{"compound": "amorphous InGaZnO4 (cooled at 3 K/ps)", "system": "In atom (bonded to 6 O; 3.86 Å from the defect) at interstitial H (charge -1; as a hydroxyl; nearest metals Ga at 2.4 Å, In at 2.5 Å, Zn at 2.6 Å, In at 2.6 Å and Ga at 3.5 Å)", "method": "LAK on r²SCAN geometries", "remark": "such values missed their lab check, which had only other elements; a learned potential made the glass; metals trap two of the electrons, and in HSE06 such forms are almost never as stable as charge +1; includes a lasting rearrangement of the glass", "¹¹⁵In quadrupolar coupling constant C_Q [MHz]": 323}